First-principles data

At the r²SCAN level, tetragonal Hf4CuGa (space group P4/mcc, No. 124) shows an interband ε2 (0.5 eV) of 98, an interband ε2 (0.75 eV) of 59, an interband ε2 (1 eV) of 34, an interband ε2 (1.25 eV) of 24, an interband ε2 (1.5 eV) of 20 and an interband ε2 (2 eV) of 15.
At the r²SCAN level, trigonal CaScCu2Ga2 (space group P-3m1, No. 164) shows an interband ε2 (0.5 eV) of 24, an interband ε2 (0.75 eV) of 25, an interband ε2 (1 eV) of 12, an interband ε2 (1.25 eV) of 11, an interband ε2 (1.5 eV) of 19 and an interband ε2 (2 eV) of 16.
According to r²SCAN, monoclinic Ta2Mo2C3 (space group C2/m, No. 12) has an interband ε2 (3 eV) of 18 and an interband ε2 (5 eV) of 12.
At the r²SCAN level, hexagonal Mg2Ni3P (space group P63/mmc, No. 194) shows an interband ε2 (3 eV) of 14 and an interband ε2 (5 eV) of 7.3.
According to r²SCAN, Ti4Co5Ga (space group P4/mmm) has an interband ε2 (0.5 eV) of 47, an interband ε2 (0.75 eV) of 24, an interband ε2 (1 eV) of 12, an interband ε2 (1.25 eV) of 12, an interband ε2 (1.5 eV) of 16 and an interband ε2 (2 eV) of 21.
According to r²SCAN, orthorhombic TiTaAl (space group Pnma, No. 62) has an interband ε2 (3 eV) of 20 and an interband ε2 (5 eV) of 8.3.
At the r²SCAN level, tetragonal Pt6ZnAl (space group P4/mmm, No. 123) shows an interband ε2 (0.5 eV) of 22, an interband ε2 (0.75 eV) of 27, an interband ε2 (1 eV) of 30, an interband ε2 (1.25 eV) of 27, an interband ε2 (1.5 eV) of 24 and an interband ε2 (2 eV) of 29.
At the r²SCAN level, LaIrGeO (space group P4/nmm) shows an interband ε2 (0.5 eV) of 0.07, an interband ε2 (0.75 eV) of 0.19, an interband ε2 (1 eV) of 4.5, an interband ε2 (1.25 eV) of 6.2, an interband ε2 (1.5 eV) of 6.5 and an interband ε2 (2 eV) of 19.
At the r²SCAN level, orthorhombic Ta5Nb6Rh (space group Cmmm, No. 65) shows an interband ε2 (3 eV) of 16 and an interband ε2 (5 eV) of 18.
At the r²SCAN level, Ta5Mo3 (space group P2/m) shows an interband ε2 (3 eV) of 20 and an interband ε2 (5 eV) of 18.
According to r²SCAN, tetragonal Sr2MgRh3As4 (space group P-4m2, No. 115) has an interband ε2 (3 eV) of 4.4 and an interband ε2 (5 eV) of 7.3.
According to r²SCAN, Sc2CoGa8 (space group P4/mmm) has an interband ε2 (0.5 eV) of 40, an interband ε2 (0.75 eV) of 36, an interband ε2 (1 eV) of 36, an interband ε2 (1.25 eV) of 39, an interband ε2 (1.5 eV) of 30 and an interband ε2 (2 eV) of 35.